Calculated properties

Q: What does rev-vdW-DF2 give for the reaction CH3CH(CH3)OH* → CH3C(CH3)OH* + H* on Ru(0001) precovered with 0.6 p-cymene per nm² (1.59 nm² cell, cymene: p-cymene) (remark: this method missed its lab check on clean surfaces' barriers; the clean surface's cell may differ in width)?
A: The change in transition-state energy from the clean surface, with both energies relative to the gas is 0.10 eV.